At the HSE06 level, Zn on Hf's site near the interface of amorphous HfO2 on amorphous InGa3Zn2O8 (0.1 Å into the amorphous InGa3Zn2O8 from interface 1, at a site bonded to 6 O) (remark: one site in one model; this method missed its lab check) shows a 17O isotropic hyperfine interaction at the main spin-bearing atom, charge state +1 of -56.8 MHz.
According to HSE06-D3(BJ)//r²SCAN+rVV10 with a ωB97M-V cluster correction, the etch step (*O)SiCl3 + HCl(g) → *OH + SiCl4(g) (HCl breaking the last Si-O back bond; once the site has reacted with 2 HCl) on low-cristobalite SiO2(101) carrying 4.9 single silanol (≡Si–OH) sites per nm² (periodic slab with a lateral area of 1.63 nm²) (remark: not checked against measurements) has an adsorption energy ΔE_ads of the unreacted species (more negative = more strongly bound) of -0.49 eV, an E(separated products) − E(separated reactants) of 0.59 eV, an energy change on forming the adsorbed products from the separated reactants of 0.13 eV and an energy required to desorb the volatile reaction product of 0.45 eV.